crystal	symmetry	system	functional	remark	result
zinc-blende GaAs	F-43m	O on As's site next to a vacancy of Ga, net spin 1 μB at charge -1 and 0 μB at charge -2	HSE	such values missed their lab check	full width at half maximum of the emission band at 0 K for electron capture at charge -1 0.15 eV; FWHM at 0 K of the luminescence from hole capture by a centre of charge -2 0.08 eV
chlorinated monoclinic HfO2(-111) with 2.3 terminal and 6.9 bridging Cl per nm²	-	recoil ejection of HfCl from the surface, HfCl (bridging ligands included) given a 22.87 eV kick normal to and out of the surface, 4 Hf-O, 2 Hf-Cl and 2 Cl-Hf bonds to the surface, Hf lying 2.16 Å below the top atom, 1.31 nm² lateral cell, 0 K, one MD run, desorbing fragment = kicked atoms with retained ligands, minus any that broke loose	r²SCAN molecular dynamics	may be off, as the trajectory didn't conserve energy well	sphere-projected magnetic moment of the leaving fragment at 13.06 fs 0.00 μB; sphere-projected magnetic moment of the leaving fragment at 23.65 fs 0.00 μB; sphere-projected magnetic moment of the leaving fragment at 37.15 fs 0.00 μB; sphere-projected magnetic moment of the leaving fragment at 51.36 fs 0.00 μB; sphere-projected magnetic moment of the leaving fragment at 65.86 fs 0.00 μB; sphere-projected magnetic moment of the leaving fragment at 85.14 fs 0.00 μB
missing aluminum atom near the interface of Al0.25Ga0.75N coherently grown on GaN(0001)	-	depth 1.6 Å in Al0.25Ga0.75N from interface 1, GaN Ga-face (0001) contacting Al0.25Ga0.75N, bonded to 4 N	r²SCAN	one site in one model; the same calculation in HSE06 missed its lab check	thermodynamic charge-state transition energy (0/-1) from the valence band top of GaN 0.97 eV; thermodynamic charge-state transition energy (-1/-2) from the valence band top of GaN 1.34 eV; thermodynamic charge-state transition energy (-2/-3) from the valence band top of GaN 1.66 eV
amorphous In-Zn oxide (In:Zn = 1:5)	-	O atom (bonded to 4 Zn; 3.89 Å from the defect) at interstitial H (charge -1; as a hydroxyl; nearest metals Zn at 2.4 Å, Zn at 2.5 Å, Zn at 2.7 Å, Zn at 2.8 Å and In at 2.8 Å)	r²SCAN	such values missed their lab check; a learned potential made the glass; it may ionize in a larger cell; metals trap two of the electrons, and in HSE06 such forms are almost never as stable as charge +1; includes a lasting rearrangement of the glass	C_Q (e²qQ/h) of ¹⁷O 2.80 MHz; quadrupole asymmetry parameter η 0.07